DFT results

SiGe (F-43m, cubic), Si recoil, T = 0 K, N = 144 atoms, CN = 4 (Ge), PKA direction [0.34 0.92 -1], 49° off the PKA→Ge bond vector, impact parameter b = 1.0 Å to Si 3.8 Å ahead
functional: PBEsol molecular dynamics
remark: not checked against measurements
minimum recoil energy to leave any persistent lattice defect: 15.0 eV

the gas-phase reaction ZrF3 → ZrF2 + F
functional: CCSD(T)//PBE0-D3(BJ)
remark: not checked against measurements; a ground state's spin is unsure
enthalpy of bond dissociation at 298 K: 673.7 kJ mol⁻¹

W(CO)₆ on the hydroxylated (-111) facet of monoclinic-phase HfO₂ bearing both terminal (2.3 nm⁻²) and bridging (2.3 nm⁻²) OH, adsorbed without dissociation, 0.76/nm²
functional: HSE06-D3//r²SCAN+rVV10
remark: not checked against measurements; a bond of the surface opens
adsorption energy (negative if bound): -1.30 eV

AlN(10-10) with 1 ML of NH₂ on Al and 1 ML of H on N (1 ML = one per top-layer atom of that element), Al atom (in AlBr2; bonded to 2 Br, and to 3 N of the surface) of the adsorbed product of the step N-H* + AlBr3 → N-AlBr2* + HBr, θ = 1.08 nm⁻²
functional: PBEsol ΔSCF on r²SCAN+rVV10 geometries
remark: its lab check passed, but had no case like this; the product may have lower forms
Al 2p3/2 relative binding energy (substrate line set to zero): 1.17 eV

OH- and NH-covered beta-phase Si₃N₄(0001) (6.0 and 6.0 per nm², respectively), Cl atom (bonded to Hf; accepting an H bond from N, accepting an H bond from O; one of 4 alike) of intact adsorbed HfCl4, θ = 0.67 nm⁻²
functional: HSE06 ΔSCF on r²SCAN+rVV10 geometries
remark: not checked against measurements; the surface is metastable, as it has a lower form; a bond of the surface opens
chemical shift ΔEb of the chlorine 2p3/2 binding energy relative to chlorine bonded to hafnium in HfCl₄ vapour: -1.77 eV

β-Ga2O3 (C2/m), P on O's site, threefold (two tetrahedral Ga neighbors) O site, charge -1, P relaxed off the site, no free-carrier scattering, 1e20 defects/cm³
functional: HSE06 (partly with r²SCAN force constants) + T-matrix and Boltzmann transport
remark: the same calculation in r2SCAN missed its lab check on dopants that give free carriers; the defect's scattering is probably a little low
average defect scattering rate of 1.5 THz phonons from the force-constant difference alone: 12 ns⁻¹
average defect scattering rate of 2 THz phonons from the force-constant difference alone: 77 ns⁻¹
average defect scattering rate of 3 THz phonons from the force-constant difference alone: 120 ns⁻¹
average defect scattering rate of 4 THz phonons from the force-constant difference alone: 110 ns⁻¹
average defect scattering rate of 6 THz phonons from the force-constant difference alone: 97 ns⁻¹

diamond cubic Si (Fd-3m, cubic), Al at a substitutional site next to Pt at a substitutional site, charge 0, spin 1/2, about C1 symmetry, nucleus: Si with 4 Si at 2.35 to 2.36 Å, 3.77 Å from the atom with the most spin
functional: hybrid DFT (HSE06)
remark: the isotropic part lacks core polarization
A_iso(²⁹Si): -19.5 MHz
anisotropic HF interaction constant b for ²⁹Si (defined by A∥ = a + 2b): -4.24 MHz

cleavage of the Si–Si bond in the Si cluster model Si(OH)F₂-SiH₃ by HF in water, 1 M etchant, 3 more waters treated explicitly, associative channel
functional: ωB97M-V/SMD//B3LYP-D4
remark: this method missed its lab check
free energy of the pre-reaction complex with respect to the isolated reactants at 25 °C: 23.0 kJ mol⁻¹
Gibbs energy change at 25 °C on going from the separated reactants to transition state 1 (Si-F formation accompanied by 2 H transfers): 34.0 kJ mol⁻¹
G_rel of the 1st intermediate (adduct, T = 25 °C, referenced to separated reactants): 17.4 kJ mol⁻¹
relative Gibbs energy of TS2 (Si-Si cleavage, 25 °C, separated reactants = 0): 96.4 kJ mol⁻¹
ΔG of the second intermediate vs. separated reactants (bond broken, new group bound to the center, 25 °C): 77.6 kJ mol⁻¹
relative free energy of TS3 (3 H transfers, 25 °C, isolated reactants = 0): 78.1 kJ mol⁻¹

cyclo[CH₂CH₂CH₂CHCH]* + * → cyclo[CH₂CH₂CHCHCH]* + H* on IrAl(110) (Al/Ir-terminated)
functional: r²SCAN+rVV10//rev-vdW-DF2
remark: the same calculation in rev-vdW-DF2 missed its lab check
activation energy from the adsorbed reactant: 0.79 eV
transition-state level on the energy profile, with the gas-phase reactant as zero: -0.86 eV

Ru(acac)2(CO)2 adsorbed on Ru(10-15), acac: acetylacetonate
functional: r²SCAN+rVV10//rev-vdW-DF2
remark: the same calculation in rev-vdW-DF2 missed its lab check on binding energies; some starts fell apart, so it may be short-lived
adsorption free energy in the harmonic approximation at 200 °C and 10 Pa: -2.59 eV
adsorption free energy in the harmonic approximation at 300 °C and 10 Pa: -2.23 eV
adsorption free energy in the harmonic approximation at 400 °C and 10 Pa: -1.88 eV

hydroxylated w-ZnO(0001) with a bridging OH density of 5.6 nm⁻², band of the symmetric C-H stretch of CH3 bonded to Si (3 modes per cell) at the reacting site after the step O-H* + SiMe3(NMe2) → O-SiMe3* + HNMe2, cell area 1.1 nm²
functional: r²SCAN+rVV10
remark: such values missed their lab check in r2SCAN+rVV10; the slab has an unscreened polarization field; the product may have lower forms
harmonic vibrational frequency (intensity-weighted average): 2994 cm-1
Morse-estimated fundamental ν01: 2865 cm-1
harmonic band position after H → D exchange: 2151 cm-1

Si adatom on the mixed Os/Si-terminated OsSi(110) surface (CsCl structure), bulk-truncated surface
functional: RPBE + transition-state theory with r²SCAN vibrations
remark: the same calculation in r2SCAN missed its lab check on pure metals' adatoms; this ideal face wouldn't be stable in equilibrium
base-10 logarithm of the defect diffusion coefficient (cm²/s) across [001] at 300 °C: -5.8

CH₃NC(CH₃)NCH₂ adsorbed on the Co/Si-terminated CoSi(100) surface
functional: rev-vdW-DF2
smallest bond length between C of the adsorbate and Co of the surface: 2.01 Å
smallest bond length between N of the adsorbate and Si of the surface: 1.79 Å
smallest bond length between N of the adsorbate and Co of the surface: 1.94 Å
maximum C–N bond distance in the adsorbate: 1.47 Å
intramolecular C–C bond length of the adsorbed species: 1.50 Å

the reaction Al(iPr-amd)* → Al* + iPr-amd* on Al/Ni-terminated NiAl(110), iPr-amd: N,N'-diisopropylacetamidinate
functional: rev-vdW-DF2
remark: this method missed its lab check
activation energy from the adsorbed reactant: 2.07 eV

gaseous BMe2(OiPr), name: isopropoxydimethylborane
functional: PBE0-D3(BJ)//ωB97X-D3(BJ)
remark: not checked against measurements
VIE: 9.87 eV
IE_ad: 9.17 eV

isolated system of one neutral rhodium atom and one neutral cesium atom, lowest-energy state found, μ > 0 for Cs(δ+) polarity
functional: scalar-relativistic r²SCAN
electric dipole moment at an internuclear distance of 0.35 Å: -4.34 D
electric dipole moment at an internuclear distance of 0.4 Å: -4.72 D
electric dipole moment at an internuclear distance of 0.45 Å: -4.59 D
electric dipole moment at an internuclear distance of 0.5 Å: -3.59 D
electric dipole moment at an internuclear distance of 0.6 Å: 0.58 D
electric dipole moment at an internuclear distance of 0.7 Å: 0.66 D

Cu3Al (Pmmn), antisite disorder, long-range order parameter 0.75, where 1 is ordered and 0 random
functional: r²SCAN on PBEsol geometries
Fermi-level DOS per atom: 0.31 states/(eV atom)
excess energy per atom over the defect-free crystal: 0.031 eV per atom

amorphous MoO₃ surface bearing 4.1 OH groups per square nanometer, a model of the native oxide on Mo metal, reaction [C4H9S]* + MoCl5 → Cl* + [C4H9S]MoCl4 at a full inhibitor layer of butanethiol (bound by BuSH + OH* → C4H9S* + H2O; 4.1 per nm²), 1.46 nm² supercell
functional: optB88-vdW//r²SCAN+rVV10
remark: not checked against measurements; a lower path may exist; from a constrained structure, not a true saddle; one patch of a glass that a learned potential made
ETS relative to the separated reactants: 0.40 eV
barrier height measured from the adsorbed state: 1.37 eV

hydroxylated anatase TiO₂(001) at a terminal OH coverage of 4.7 nm⁻², surface Ti atom (bonded to 6 O; 1.5 Å below the adsorbate-free surface's top heavy atom) beside the adsorbed product of the step O-H* + TiCl4 → O-TiCl3* + HCl, θ = 0.78 nm⁻²
functional: r²SCAN ΔSCF on r²SCAN+rVV10 geometries
remark: its lab check passed, but had no case like this; the real surface's full reconstruction is left out; the product may have lower forms; less sure for a transition metal in a compound
ΔBE_initial(Ti 2p3/2) vs. substrate peak: -0.21 eV

Ni substituting for Al at the metastable form of the coincidence interface of NiAl(110) with N-terminated wurtzite AlN(000-1), antisite areal density 1/0.93 nm⁻², 8:11 coincidence-site supercell, twisted by 12.4°, with 3.7% and -2.7% strain on AlN
functional: DFT (r2SCAN)
remark: this method missed its lab check; an idealized interface, with no sites tried inside the AlN; the clean interface may be only metastable; the conductor would break within itself first; the fracture surfaces are metastable
antisite-induced change in W_sep per atom, Rice–Wang thermodynamic model, antisite on the NiAl fracture surface (negative if embrittling): 0.23 eV
ΔW_sep, antisite on the NiAl fracture surface, per unit area: 0.04 J/m²

Ru₂Sc (P6₃/mmc, hexagonal)
functional: PBEsol + Boltzmann transport
remark: the same calculation in r2SCAN missed its lab check; the mean free path is too short for Boltzmann transport to be reliable
phonon-limited electrical resistivity along a at 673 K: 159 μΩ·cm
phonon-limited electrical resistivity along c at 673 K: 94.7 μΩ·cm
direction-averaged phonon-limited resistivity at 673 K: 130 μΩ·cm

clean W(110), HfCl4 adsorbed on a full inhibitor layer of hexafluoroacetylacetone (enol) (bound by Hhfac → C5HO2F6* + ½ H2; 2.0 per nm²), less one molecule per cell,, 1.48 nm² supercell
functional: transition-state theory on optB88-vdW//r²SCAN+rVV10
remark: not checked against measurements; with estimated vibrations
kB T² d ln k_des/dT for molecular desorption at 250 °C: 1.99 eV
log10 k_des (k_des in s⁻¹) for desorption of the intact molecule at 150 °C: -5.4
log10 k_des (k_des in s⁻¹) for desorption of the intact molecule at 250 °C: -0.8
log10 k_des (k_des in s⁻¹) for desorption of the intact molecule at 350 °C: 2.2

NiSi (Pnma, orthorhombic), Sn substituting for Ni
functional: RPBE
remark: not checked against measurements
formation energy relative to the most stable Sn site in the extreme Ni-rich limit, where a native defect has zero formation energy: 3.96 eV
formation energy relative to the most stable Sn site in the extreme Si-rich limit, where a native defect has zero formation energy: 0.21 eV
E_f − E_f,min for Sn sites at mid-range chemical potentials: 2.09 eV

gas-phase abstraction Ir(acac)(CO)2 + OH → Ir(CH3C(O)CHC(CH2)O)(CO)2 + H2O, acac: acetylacetonate
functional: r²SCAN-D4//ωB97X-D3(BJ)
remark: the same calculation in ωB97M-V missed its lab check on activation energies
ΔH‡(298 K) relative to separated reactants on the doublet surface: -28.4 kJ mol⁻¹

In-Ga-O in the amorphous phase (In:Ga at. ratio 1:2), Ga atom (neighbours O at 1.83, 1.93, 1.93 and 2.21 Å; H at 1.61 Å; nearest metal Ga at 3.03 Å; 1.61 Å from the defect) at an O vacancy holding one H (charge 0; as H on metal; the missing O was bonded to 1 In and 3 Ga; nearest metals Ga at 2.1 Å, In at 2.1 Å, Ga at 2.3 Å, Ga at 2.4 Å and Ga at 3.3 Å)
functional: LAK on r²SCAN geometries
remark: not checked against measurements; a learned potential made the glass; the isotropic part lacks core polarization; this form is never the stable one in HSE06
isotropic hyperfine parameter for ⁶⁹Ga: 743 MHz
smallest-magnitude principal value of the ⁶⁹Ga hyperfine tensor: 717 MHz
intermediate-magnitude principal component of the gallium-69 hyperfine interaction: 718 MHz
⁶⁹Ga HFC tensor principal value of greatest magnitude: 794 MHz

H₂PO₄⁻-assisted hydrolysis of the Si–N bond in Si(NH₂)₃-NH₂ (a silicon nitride cluster model) in aqueous solution, 3 additional explicit water molecules, 1 M etchant, associative pathway, not the lowest path found
functional: LC-ωPBE-D3(BJ)/SMD//B3LYP-D4
remark: this method missed its lab check; ωB97M-V's Si-N barriers are far below those from measured etch rates
largest free energy barrier at 25 °C measured from the reactants or any preceding minimum: 40.4 kJ mol⁻¹

antipolar Pbca ZrO₂ with cation-site fractions of 12.5% Ta and 3.12% compensating vacancies, zero stress, one Zr₂₇Ta₄O₆₄ special quasirandom structure (SQS)
functional: DFT (PBEsol)
remark: not checked against measurements
energy above the polar orthorhombic phase (Pca2_1): -10.2 meV per formula unit

a-SiO₂ (4.1 OH/nm²), reaction O-H* + MoO2Cl2 → O-MoO2Cl* + HCl at a full inhibitor layer of HCOOH (bound by HCOOH + OH* → CHO2* + H2O; 4.1 per nm²), less one molecule per cell,, 1.45 nm² supercell
functional: optB88-vdW//r²SCAN+rVV10
remark: not checked against measurements; one patch of a glass that a learned potential made; the slab has a lower form
ETS relative to the separated reactants: 0.28 eV
barrier height measured from the adsorbed state: 1.35 eV
energy change of reaction from isolated reactants to adsorbed products: -0.21 eV
ΔE, separated reactants → separated products: 0.25 eV

Nb (Im-3m, cubic), under [110] uniaxial tensile stress
functional: DFT (r2SCAN)
remark: the structure may change to another form before the highest stress; past the first instability in r2SCAN
d(Nb–Nb) (most elongated Nb–Nb bond, tensile strain ε = 15%): 3.132 Å
d(Nb–Nb) (most elongated Nb–Nb bond, tensile strain ε = 17.5%): 3.178 Å
d(Nb–Nb) (most elongated Nb–Nb bond, tensile strain ε = 20%): 3.223 Å
d(Nb–Nb) (most elongated Nb–Nb bond, tensile strain ε = 22.5%): 3.269 Å
d(Nb–Nb) (most elongated Nb–Nb bond, tensile strain ε = 25%): 3.315 Å
d(Nb–Nb) (most elongated Nb–Nb bond, tensile strain ε = 27.5%): 3.362 Å

Cl-loss channel forming FeO⁻ in DEA to gaseous FeOCl
functional: B2GP-PLYP-D3(BJ)//ωB97X-D3(BJ)
remark: not checked against measurements; a ground state's spin is unsure
0 K thermochemical threshold energy: 2.77 eV

V grown pseudomorphically on Cu(100), 2 ML coverage
functional: r²SCAN+rVV10
WF: 5.12 eV
shortest bond from the contact layer to a substrate Cu atom: 2.66 Å
net Bader charge per atom of the first layer: 0.39 e
magnitude of the Hirshfeld spin moment per top-layer atom: 0.00 μ_B
d-band center of the topmost atomic layer (EF = 0): 0.69 eV

shorted FeCAP made of (111)-oriented Pca21 Hf₀.₅Zr₀.₅O₂ and Ru(0001) electrodes, 6 cation planes thick, ordered alloy, hcp Ru strained to fit the film, abrupt single-domain model, polarization counted from cubic fluorite, with W in place of all the outermost cations and 1 O added for each outermost cation at its top interface
functional: RPBE on r²SCAN+rVV10 geometries
remark: not checked against measurements
difference in average electron barrier height of the two interfaces (polarization up minus down): -0.26 eV
energy asymmetry between the polar states, E(Pup) − E(P_down): -0.39 J/m²